First-principles data

compound & case & method & remark & ⁷¹Ga C_Q [MHz] & EFG tensor asymmetry \\
\hline
amorphous Ga-Zn oxide (Ga:Zn = 5:1) & Ga atom (bonded to 4 O and 1 H; to 5 O without the defect; 2.13 Å from the defect) at an O vacancy holding two H (charge 0; as two H on metals; the missing O was bonded to 3 Ga; nearest metals Ga at 1.8 Å, Ga at 2.1 Å, Ga at 2.2 Å, Ga at 3.1 Å and Zn at 3.4 Å) & DFT-r2SCAN & such values missed their lab check; a learned potential made the glass & 30.5 & 0.65 \\